Simulation summary

| compound | system | method | remark | result |
|---|---|---|---|---|
| Al_Zr substitutional defect in amorphous Ni50Zr50 | unweighted average over sites | r²SCAN | not checked against measurements; a learned potential made the glass; some hops differ from the host atom's; only 2 sites gave a value; sites were chosen for an easy hop of the host's atom | binding energy to a neighbouring Zr vacancy (positive if they attract) -0.15 eV |
| Ir on Zr's site in amorphous Zr41Si11N48 | mean over sites | r²SCAN | not checked against measurements; a learned potential made the glass; some hops don't start from their lowest state; some hops differ from the host atom's; only 2 sites gave a value; sites were chosen for an easy hop of the host's atom | binding energy to a neighbouring Zr vacancy (positive if they attract) 0.08 eV |
| Cu_Zr substitutional defect in amorphous Ru50Zr50 | unweighted average over sites | r²SCAN | not checked against measurements; a learned potential made the glass; only 1 site gave a value; sites were chosen for an easy hop of the host's atom | binding energy to a neighbouring Zr vacancy (positive if they attract) -0.17 eV; barrier to hop into a neighbouring Zr vacancy 0.32 eV |
| W_Zr substitutional defect in amorphous Ru50Zr50 | unweighted average over sites | RPBE on r2SCAN geometries | not checked against measurements; a learned potential made the glass; only 1 site gave a value; sites were chosen for an easy hop of the host's atom | binding energy to a neighbouring Zr vacancy (positive if they attract) -0.12 eV; barrier to hop into a neighbouring Zr vacancy 0.69 eV |